Calculated properties

Formula & Space group & Functional & Result \\
\hline
(NH4)2CuBr4·2H2O & #136 & r²SCAN+rVV10 & site-resolved magnetic moment (Cu) 0.63 μ_B \\
Y6Si2C & P21/c & r2SCAN meta-GGA & site-resolved magnetic moment (C) -0.05 μ_B \\
Rh3Fe2Sr & #191 & r2SCAN meta-GGA & site-resolved magnetic moment (Sr) -0.08 μ_B; site-resolved magnetic moment (Fe) 3.28 μ_B; site-resolved magnetic moment (Rh) 0.60 μ_B \\
Y6GaSb2 & P-62m & r²SCAN+rVV10 & site-resolved magnetic moment (Ga) -0.10 μ_B \\
CeCuCd & P-62m & r2SCAN meta-GGA & site-resolved magnetic moment (Ce) 1.04 μ_B \\
Fe6CN2 & #12 & r2SCAN meta-GGA & site-resolved magnetic moment (C) -0.04 μ_B \\
PtMn2Cr & #139 & r2SCAN meta-GGA & site-resolved magnetic moment (Cr) -3.35 μ_B; site-resolved magnetic moment (Mn) 3.88 μ_B; site-resolved magnetic moment (Pt) 0.26 μ_B \\
TiV5Fe6 & Cmmm & r2SCAN meta-GGA & site-resolved magnetic moment (Ti) -0.76 μ_B \\
PuBa2SbO6 & #87 & r2SCAN meta-GGA & site-resolved magnetic moment (Pu) 4.33 μ_B \\
Np2CsSe6 & #12 & r²SCAN+rVV10 & site-resolved magnetic moment (Np) 3.44 μ_B \\
UHSBr & #160 & r²SCAN+rVV10 & site-resolved magnetic moment (U) 1.63 μ_B; site-resolved magnetic moment (S) -0.07 μ_B; site-resolved magnetic moment (Br) -0.04 μ_B \\
SnCdEu & #186 & r2SCAN meta-GGA & site-resolved magnetic moment (Eu) 6.89 μ_B; site-resolved magnetic moment (Sn) -0.05 μ_B \\
AgY3C & #62 & r2SCAN meta-GGA & site-resolved magnetic moment (C) -0.05 μ_B \\
Pt4Mg & #87 & r2SCAN meta-GGA & site-resolved magnetic moment (Pt) 0.12 μ_B \\
CuCo4La & #187 & r2SCAN meta-GGA & site-resolved magnetic moment (La) -0.22 μ_B \\
FeCr3Zr2 & #12 & r2SCAN meta-GGA & site-resolved magnetic moment (Zr) -0.05 μ_B; site-resolved magnetic moment (Fe) -2.53 μ_B \\